Simulation summary

## Ba3MoO6 (C2/m), +0.75% biaxial strain in the (001) plane
r²SCAN results
static relative permittivity: 40.2

## BiSb5WO12 (P1)
r²SCAN results
static relative permittivity: 19.7

## Mg2SiGeSb4 (I-4)
PBEsol results
remark: doubtful
static relative permittivity: 16.5

## Sr4ZrPb3O12 (P-1), +1.6% biaxial strain in the (010) plane, other dimensions held
r²SCAN results
static relative permittivity: 28.4

## ordered Al1.5Ga0.5O3 (Pc), +2% uniaxial strain along [010]
PBEsol results
static relative permittivity: 13.5

## α-Ge3N4, +3.6% biaxial strain in the (11-20) plane, other dimensions held
PBEsol results
static relative permittivity: 10.5
measured: Ge3N4 (phase not stated): static permittivity 6.5 (film)

## BeCu2SiS4 (I-42m), +2% biaxial strain in the (100) plane
r²SCAN results
static relative permittivity: 8.7

## La3NOS2 (C2/m)
r²SCAN results
static relative permittivity: 17.8

## Al4GaP3Se3 (Pmm2)
r²SCAN+D3(BJ)-ATM results
static relative permittivity: 9.1

## BaSrLuAsO6 (F-43m)
r²SCAN results
static relative permittivity: 22.2

## Li2SiS3 (Cc)
r²SCAN results
static relative permittivity: 6.7

## CsAsO3 (Pmmn)
r²SCAN results
static relative permittivity: 8.2